Calculated properties

Formula, Symmetry, Method, Remark, Result
orthorhombic LaRbS3Zn, Cmcm, r²SCAN+rVV10, -, mean electron effective mass 0.54 m_e
monoclinic FeTaTe3, P2_1/m, r²SCAN+rVV10, -, bulk over shear modulus 1.36; longitudinal sound speed 2.75 km/s; transverse sound speed 1.68 km/s; mean sound speed 1.85 km/s; Debye temperature 184 K; minimum lattice thermal conductivity 0.38 W/(m K)
tetragonal MnPt3Sn4Sr2, P-4m2, r2SCAN, -, mean Bader charge (Sr) 1.43 e; mean Bader charge (Mn) 0.48 e; mean Bader charge (Pt) -1.39 e; mean Bader charge (Sn) 0.21 e
BaPdCuP2, I-4m2, r2SCAN, -, absorption of a small sphere in water (400 to 700 nm) 17 μm²/μm³; absorption of a small sphere in water (700 to 1350 nm) 9.0 μm²/μm³
rhombohedral As3La8SiTe4, R-3m, r²SCAN+rVV10, -, width of hyperbolic range 0.00 eV; mean interband ε2 from 800 to 2500 nm 2.5
tetragonal Ni2Y5Zn, I4/mcm, r2SCAN, -, states at the Fermi level per eV per atom of its element (Y 4d) 1.10; states at the Fermi level per eV per atom of its element (Ni 3d) 0.33; states at the Fermi level per eV per atom of its element (Zn 3d) 0.013
tetragonal AgPd2Y2, P4/mbm, r2SCAN, -, mean Bader charge (Y) 1.72 e; mean Bader charge (Pd) -1.40 e; mean Bader charge (Ag) -0.65 e
monoclinic KO12P4Pr, P2_1, r2SCAN, 4f levels left out, gap slope with pressure 70.5 meV/GPa; theoretical gap slope with log volume -3.24 eV; theoretical least direct gap slope with log volume -3.01 eV; hydrostatic bulk modulus 46.0 GPa
monoclinic CrLi3Mn3O8, C2/m, HSE06, -, theoretical band gap 2.03 eV
hexagonal AlLa2Ru3, P6_3/mmc, r2SCAN, -, volume 19.3 Å³/atom
cubic CoMgPr4, F-43m, r2SCAN, -, mean Bader charge (Pr) 0.62 e; mean Bader charge (Mg) -0.61 e; mean Bader charge (Co) -1.74 e
orthorhombic LaPd2Si, Cmcm, r2SCAN, -, nearest neighbours (Pd–Si) 2.43 Å; nearest neighbours (La–Pd) 3.11 Å
trigonal AlCo8Zr3, P3m1, r2SCAN, -, resistivity times mean free path along worst axis 62.4 ×10⁻¹⁶ Ω m²
triclinic C2H9B3Cl2N4, P-1, r²SCAN+rVV10, -, mean electron effective mass 3.10 m_e
tetragonal Sb2SiTi5, I4/mcm, r2SCAN, -, field gradient Vzz (Si) 3.67 ×10²¹ V/m²; field gradient's asymmetry (Si) 0.00; field gradient Vzz (Sb) 12.6 ×10²¹ V/m²; field gradient's asymmetry (Sb) 0.88; quadrupole coupling size (Sb) 165 MHz; highest NQR line (Sb) 44.6 MHz
hexagonal C2MgSbSc4, P-6m2, r2SCAN, -, interband ε2 (3 eV) 7.6; interband ε2 (5 eV) 6.2
orthorhombic C2Mn2Y, Fddd, r2SCAN, -, absorption of a small sphere in water (400 to 700 nm) 16 μm²/μm³; absorption of a small sphere in water (700 to 1350 nm) 6.0 μm²/μm³
Li3ScNp2Se6, C2/m, r2SCAN, -, hole mass (at 9° from a) 0.60 m_e; hole mass (at 9° from the normal to the ab plane) 1.8 m_e; hole mass (along b) 2.1 m_e
orthorhombic CoHf2Zr, Cmcm, r2SCAN, -, "sizes of spin moments (with spin-orbit coupling, Co) 0.84 μB"
tetragonal Al4Cu3Mn, P4/mmm, r2SCAN, "metallic, and in good metals electrons carry most of the heat", bulk over shear modulus 2.50; longitudinal sound speed 5.95 km/s; transverse sound speed 3.04 km/s; mean sound speed 3.41 km/s; Debye temperature 430 K; minimum lattice thermal conductivity 1.2 W/(m K)
monoclinic Cu3Zn7, C2/m, r2SCAN, -, unscreened plasma energy of free electrons 9.24 eV; least unscreened plasma energy over polarisations 9.04 eV; lowest plasmon 12.43 eV; plasmonic quality −ε1/ε2 at 633 nm 0.85; sunlight absorbed by an opaque piece 21 %; daylight through a 10 nm film 18 %
rhombohedral CoGa2Mn3V2, R3m, r2SCAN, -, site moments (Co) 1.58 μB
HfFe4P2, P42/mnm, r2SCAN, -, resistivity times mean free path along worst axis 18.9 ×10⁻¹⁶ Ω m²; spin polarisation of current 25 %
Ti2TaPb, P4/mmm, r2SCAN, -, "electrons per atom (filled shells, Pb 6p) 3.0; band centre from the Fermi level (filled shells, Pb 6p) -3.06 eV"